{"formula": "Ag2HgSiSe2S2", "sg": "C2", "xc": "r²SCAN", "44 component of the elastic stiffness tensor in Voigt notation [GPa]": 15.7, "55 component of the elastic stiffness tensor in Voigt notation [GPa]": 13.3, "66 component of the elastic stiffness tensor in Voigt notation [GPa]": 19.1, "15 component of the elastic stiffness tensor in Voigt notation [GPa]": -4.3, "25 component of the elastic stiffness tensor in Voigt notation [GPa]": -0.9, "35 component of the elastic stiffness tensor in Voigt notation [GPa]": 4.0}
{"formula": "Ag2GeS3", "sg": "Cc", "xc": "r²SCAN", "11 component of the elastic stiffness tensor in Voigt notation [GPa]": 69.3, "12 component of the elastic stiffness tensor in Voigt notation [GPa]": 44.8, "13 component of the elastic stiffness tensor in Voigt notation [GPa]": 39.8, "22 component of the elastic stiffness tensor in Voigt notation [GPa]": 97.4, "23 component of the elastic stiffness tensor in Voigt notation [GPa]": 45.6, "33 component of the elastic stiffness tensor in Voigt notation [GPa]": 83.9}
{"formula": "Na2CdGe2S6", "sg": "Cc", "xc": "r²SCAN", "11 component of the elastic stiffness tensor in Voigt notation [GPa]": 32.7, "12 component of the elastic stiffness tensor in Voigt notation [GPa]": 20.1, "13 component of the elastic stiffness tensor in Voigt notation [GPa]": 14.1, "22 component of the elastic stiffness tensor in Voigt notation [GPa]": 47.4, "23 component of the elastic stiffness tensor in Voigt notation [GPa]": 18.9, "33 component of the elastic stiffness tensor in Voigt notation [GPa]": 53.1}
{"formula": "NbO2F", "sg": "Cc", "xc": "r²SCAN", "44 component of the elastic stiffness tensor in Voigt notation [GPa]": 51.5, "55 component of the elastic stiffness tensor in Voigt notation [GPa]": 33.6, "66 component of the elastic stiffness tensor in Voigt notation [GPa]": 69.5, "15 component of the elastic stiffness tensor in Voigt notation [GPa]": 12.4, "25 component of the elastic stiffness tensor in Voigt notation [GPa]": -15.5, "35 component of the elastic stiffness tensor in Voigt notation [GPa]": -3.5}
{"formula": "ordered Mg0.5Zn0.5Se", "sg": "Pmc2_1", "xc": "r²SCAN+rVV10 and r²SCAN", "44 component of the elastic stiffness tensor in Voigt notation [GPa]": 19.3, "55 component of the elastic stiffness tensor in Voigt notation [GPa]": 17.4, "66 component of the elastic stiffness tensor in Voigt notation [GPa]": 18.7}
{"formula": "TbFe3(BO3)4", "sg": "R32", "xc": "r²SCAN+U and HSE06", "11 component of the elastic stiffness tensor in Voigt notation [GPa]": 343, "12 component of the elastic stiffness tensor in Voigt notation [GPa]": 188, "13 component of the elastic stiffness tensor in Voigt notation [GPa]": 111, "33 component of the elastic stiffness tensor in Voigt notation [GPa]": 219, "44 component of the elastic stiffness tensor in Voigt notation [GPa]": 50.3, "14 component of the elastic stiffness tensor in Voigt notation [GPa]": 29.4}
{"formula": "BeGeSb2", "sg": "I-42d", "xc": "r²SCAN+rVV10 and r²SCAN", "11 component of the elastic stiffness tensor in Voigt notation [GPa]": 101, "12 component of the elastic stiffness tensor in Voigt notation [GPa]": 41.2, "13 component of the elastic stiffness tensor in Voigt notation [GPa]": 38.8, "33 component of the elastic stiffness tensor in Voigt notation [GPa]": 102, "44 component of the elastic stiffness tensor in Voigt notation [GPa]": 50.6, "66 component of the elastic stiffness tensor in Voigt notation [GPa]": 52.2}
{"formula": "KCoPO4·H2O", "sg": "Pc", "xc": "r²SCAN+U and HSE06", "11 component of the elastic stiffness tensor in Voigt notation [GPa]": 102, "12 component of the elastic stiffness tensor in Voigt notation [GPa]": 32.9, "13 component of the elastic stiffness tensor in Voigt notation [GPa]": 30.2, "22 component of the elastic stiffness tensor in Voigt notation [GPa]": 77.0, "23 component of the elastic stiffness tensor in Voigt notation [GPa]": 25.4, "33 component of the elastic stiffness tensor in Voigt notation [GPa]": 133}
{"formula": "TaCu3Te3Se", "sg": "R3m", "xc": "r²SCAN+rVV10 and r²SCAN", "11 component of the elastic stiffness tensor in Voigt notation [GPa]": 78.5, "12 component of the elastic stiffness tensor in Voigt notation [GPa]": 25.2, "13 component of the elastic stiffness tensor in Voigt notation [GPa]": 20.1, "33 component of the elastic stiffness tensor in Voigt notation [GPa]": 65.5, "44 component of the elastic stiffness tensor in Voigt notation [GPa]": 23.9, "14 component of the elastic stiffness tensor in Voigt notation [GPa]": 0.7}
{"formula": "Y2TeO6", "sg": "P2_12_12_1", "xc": "r²SCAN", "44 component of the elastic stiffness tensor in Voigt notation [GPa]": 63.0, "55 component of the elastic stiffness tensor in Voigt notation [GPa]": 66.9, "66 component of the elastic stiffness tensor in Voigt notation [GPa]": 75.6}
{"formula": "YMn3B4O12", "sg": "R3", "xc": "r²SCAN+U and HSE06", "11 component of the elastic stiffness tensor in Voigt notation [GPa]": 298, "12 component of the elastic stiffness tensor in Voigt notation [GPa]": 154, "13 component of the elastic stiffness tensor in Voigt notation [GPa]": 111, "33 component of the elastic stiffness tensor in Voigt notation [GPa]": 194, "44 component of the elastic stiffness tensor in Voigt notation [GPa]": 48.7, "14 component of the elastic stiffness tensor in Voigt notation [GPa]": 3.6}
{"formula": "CuBSeS", "sg": "I2_12_12_1", "xc": "r²SCAN", "11 component of the elastic stiffness tensor in Voigt notation [GPa]": 159, "12 component of the elastic stiffness tensor in Voigt notation [GPa]": 78.1, "13 component of the elastic stiffness tensor in Voigt notation [GPa]": 81.2, "22 component of the elastic stiffness tensor in Voigt notation [GPa]": 171, "23 component of the elastic stiffness tensor in Voigt notation [GPa]": 87.2, "33 component of the elastic stiffness tensor in Voigt notation [GPa]": 157}
{"formula": "Zn2MgS3", "sg": "Imm2", "xc": "r²SCAN", "44 component of the elastic stiffness tensor in Voigt notation [GPa]": 41.1, "55 component of the elastic stiffness tensor in Voigt notation [GPa]": 40.3, "66 component of the elastic stiffness tensor in Voigt notation [GPa]": 16.7}
{"formula": "Ba5B3O9Br", "sg": "C222_1", "xc": "r²SCAN", "11 component of the elastic stiffness tensor in Voigt notation [GPa]": 123, "12 component of the elastic stiffness tensor in Voigt notation [GPa]": 42.9, "13 component of the elastic stiffness tensor in Voigt notation [GPa]": 51.2, "22 component of the elastic stiffness tensor in Voigt notation [GPa]": 89.3, "23 component of the elastic stiffness tensor in Voigt notation [GPa]": 51.0, "33 component of the elastic stiffness tensor in Voigt notation [GPa]": 90.5}
{"formula": "MoSnGaO6", "sg": "P4_2nm", "xc": "r²SCAN+U and HSE06", "11 component of the elastic stiffness tensor in Voigt notation [GPa]": 295, "12 component of the elastic stiffness tensor in Voigt notation [GPa]": 189, "13 component of the elastic stiffness tensor in Voigt notation [GPa]": 165, "33 component of the elastic stiffness tensor in Voigt notation [GPa]": 440, "44 component of the elastic stiffness tensor in Voigt notation [GPa]": 116, "66 component of the elastic stiffness tensor in Voigt notation [GPa]": 202}
{"formula": "ordered CuGaSe1.5S0.5", "sg": "C2", "xc": "r²SCAN", "46 component of the elastic stiffness tensor in Voigt notation [GPa]": -0.4}
{"formula": "ordered RuSb0.5As1.5", "sg": "Pm", "xc": "r²SCAN", "11 component of the elastic stiffness tensor in Voigt notation [GPa]": 297, "12 component of the elastic stiffness tensor in Voigt notation [GPa]": 97.7, "13 component of the elastic stiffness tensor in Voigt notation [GPa]": 99.1, "22 component of the elastic stiffness tensor in Voigt notation [GPa]": 247, "23 component of the elastic stiffness tensor in Voigt notation [GPa]": 40.9, "33 component of the elastic stiffness tensor in Voigt notation [GPa]": 355}
{"formula": "TiBi3SbO9", "sg": "P2_1", "xc": "r²SCAN", "11 component of the elastic stiffness tensor in Voigt notation [GPa]": 187, "12 component of the elastic stiffness tensor in Voigt notation [GPa]": 26.2, "13 component of the elastic stiffness tensor in Voigt notation [GPa]": 58.6, "22 component of the elastic stiffness tensor in Voigt notation [GPa]": 165, "23 component of the elastic stiffness tensor in Voigt notation [GPa]": 40.5, "33 component of the elastic stiffness tensor in Voigt notation [GPa]": 115}
{"formula": "AlBiBa2Te5", "sg": "Cmc2_1", "xc": "r²SCAN+rVV10 and r²SCAN", "44 component of the elastic stiffness tensor in Voigt notation [GPa]": 11.2, "55 component of the elastic stiffness tensor in Voigt notation [GPa]": 31.8, "66 component of the elastic stiffness tensor in Voigt notation [GPa]": 19.5}
{"formula": "Ag2BaGeSe4", "sg": "I222", "xc": "r²SCAN+rVV10 and r²SCAN", "11 component of the elastic stiffness tensor in Voigt notation [GPa]": 96.8, "12 component of the elastic stiffness tensor in Voigt notation [GPa]": 44.8, "13 component of the elastic stiffness tensor in Voigt notation [GPa]": 31.7, "22 component of the elastic stiffness tensor in Voigt notation [GPa]": 51.4, "23 component of the elastic stiffness tensor in Voigt notation [GPa]": 25.0, "33 component of the elastic stiffness tensor in Voigt notation [GPa]": 49.2}
{"formula": "Al14Mg3O24", "sg": "Cm", "xc": "r²SCAN", "44 component of the elastic stiffness tensor in Voigt notation [GPa]": 148, "55 component of the elastic stiffness tensor in Voigt notation [GPa]": 112, "66 component of the elastic stiffness tensor in Voigt notation [GPa]": 79.0, "15 component of the elastic stiffness tensor in Voigt notation [GPa]": -11.8, "25 component of the elastic stiffness tensor in Voigt notation [GPa]": -33.1, "35 component of the elastic stiffness tensor in Voigt notation [GPa]": 51.8}
{"formula": "Ba2TiOF6", "sg": "Cc", "xc": "r²SCAN", "46 component of the elastic stiffness tensor in Voigt notation [GPa]": 1.6}
{"formula": "monoclinic Cu2SiS3", "xc": "r²SCAN", "11 component of the elastic stiffness tensor in Voigt notation [GPa]": 152, "12 component of the elastic stiffness tensor in Voigt notation [GPa]": 60.7, "13 component of the elastic stiffness tensor in Voigt notation [GPa]": 52.3, "22 component of the elastic stiffness tensor in Voigt notation [GPa]": 157, "23 component of the elastic stiffness tensor in Voigt notation [GPa]": 54.0, "33 component of the elastic stiffness tensor in Voigt notation [GPa]": 157}
{"formula": "GaAlN2", "sg": "I-42d", "xc": "r²SCAN", "11 component of the elastic stiffness tensor in Voigt notation [GPa]": 296, "12 component of the elastic stiffness tensor in Voigt notation [GPa]": 158, "13 component of the elastic stiffness tensor in Voigt notation [GPa]": 158, "33 component of the elastic stiffness tensor in Voigt notation [GPa]": 298, "44 component of the elastic stiffness tensor in Voigt notation [GPa]": 177, "66 component of the elastic stiffness tensor in Voigt notation [GPa]": 176}